UAu2Al2 (Cmme), neutral Au-on-U antisite, 30-atom cell, from the pure elements by GGA-PBEsol (remark: not the ground state) -> formation energy 1.0 eV
LaYGaAl (F-43m), point defect La_Y^{×}, 32-atom supercell, elemental reference states by GGA-PBEsol -> formation energy 0.3 eV
MgTaIr2 (P4/mmm), point defect Ta_Ir^{×}, 32-atom supercell, elemental reference states by GGA-PBEsol -> formation energy 2.1 eV
Cd4SnS5 (I4/mmm), point defect V_S^{×} (next to 2 Cd and 4 Sn), 50-atom supercell, elemental reference states by GGA-PBEsol -> formation energy 1.2 eV
Bi2Sb2S3 (R-3m), point defect V_S^{×} (6-fold site), 28-atom supercell, elemental reference states by PET-OMat-S+D3(BJ) (machine-learned potential) -> formation energy 2.2 eV
RuCo2Cu (I-4m2), point defect V_Cu^{×}, 36-atom supercell, elemental reference states by r²SCAN -> formation energy 1.6 eV
KBaTa2O6 (Fm-3m), point defect V_Ta^{×}, 30-atom supercell, elemental reference states by r²SCAN -> formation energy 9.7 eV
Rb2TaSCl5 (I4mm), point defect V_Rb^{×}, 36-atom supercell, elemental reference states by SevenNet-0 (machine-learned potential) -> formation energy 3.2 eV